Calculated properties

Crystal  Theory  Remark  Log10 of an upper bound on the high-pressure rate constant in s⁻¹ (200 °C)
gas-phase reaction Nb(SiH3)Cl4 → NbCl4 + SiH3  a collision-limit estimate on CCSD(T)//PBE0-D3(BJ)  not checked against measurements  2.5